Calculated properties

Within B3LYP-D4/C-PCM, the first intermediate in the cleavage of the Mo–O bond of the MoO$_{3}$ cluster model MoO$_{2}$(OH)-OMoO$_{2}$OH by HF$_{2}$⁻ in water (6 further explicit waters, etchant at 1 mol/L, a path on which the metal first binds the new group; at this point: with the bond whole and a new group other than water on the metal) is found to have a Mo–O(leaving group) distance of 1.910 angstrom, a Mo–F distance to the incoming group of 1.931 angstrom and an angle between the newly bound group and the leaving group at the reaction center of 153 deg.